Calculated properties

We ran HSE06 on SrGa4O7 (C2/c) (+0.8% uniaxial strain along [001]) and found that its lowest optical-branch frequency at the BZ center (negative for an imaginary mode) is 76.78 cm-1.
We ran r²SCAN on tetragonal InPt₅P (P4/mmm) and found that its lowest optical-branch frequency at the BZ center (negative for an imaginary mode) is 56.13 cm-1.
We ran HSE06 on trigonal AlGa₂Ni₂ (P-3m1) (+0.5% (0001) biaxial strain) and found that its lowest optical-branch frequency at the BZ center (negative for an imaginary mode) is 152.3 cm-1.
We ran r²SCAN+D3(BJ) on rhombohedral SrBaTe₂O₈ (R-3) and found that its lowest optical-branch frequency at the BZ center (negative for an imaginary mode) is 19.52 cm-1, its mean high-frequency relative permittivity is 3.139, its mean long-wavelength refractive index is 1.772 and its double refraction (ne − no) is -0.051.
We ran EAM (force field) on Mg2CoAl3 (P63/mmc) and found that its lowest optical-branch frequency at the BZ center (negative for an imaginary mode) is 80.90 cm-1.
When TaNb2C (P63/mmc) is calculated with PBEsol, the lowest optical-branch frequency at the BZ center (negative for an imaginary mode) is -52.10 cm-1.
We ran MACE-MPA-0 (machine-learned potential) on Ta2WSiC4 (P3m1) (+1.6% biaxial strain in the (0001) plane, other dimensions held) and found that its lowest optical-branch frequency at the BZ center (negative for an imaginary mode) is 48.37 cm-1.
We ran PET-MAD-S 1.6 (machine-learned potential) on ScRu2GeP (I4mm) (on the lattice of LaRu2GeP) and found that its lowest optical-branch frequency at the BZ center (negative for an imaginary mode) is 48.50 cm-1.
When cubic YOF (F-43m) is calculated with PBEsol, the lowest optical-branch frequency at the BZ center (negative for an imaginary mode) is 265.7 cm-1, the direction-averaged lattice contribution to the thermal conductivity at room temperature is 13.17 W/(m·K) and the isotopically pure lattice thermal conductivity κ_pure at room temperature, averaged over x, y and z is 13.17 W/(m·K).
We ran PBEsol on tetragonal AgAcOSe (P4/nmm) (+0.5% (110) biaxial strain) and found that its lowest optical-branch frequency at the BZ center (negative for an imaginary mode) is 45.20 cm-1.
We ran PBEsol on rhombohedral Zn₃Hg₄Se₂Te₅ (R3m) (+1.6% (11-20) biaxial strain) and found that its lowest optical-branch frequency at the BZ center (negative for an imaginary mode) is 15.59 cm-1.
We ran rVV10 on trigonal Ge₃S₄Te₂ (P-3m1) and found that its lowest optical-branch frequency at the BZ center (negative for an imaginary mode) is 17.76 cm-1.